Computed values

* PdAu3Ga6 (P3m1), at 12 gigapascals: DFT (PBEsol) V/N 16.6 Å³/atom
* SrPdGe3 (I4mm): r2SCAN meta-GGA enthalpy of formation -0.56 eV/atom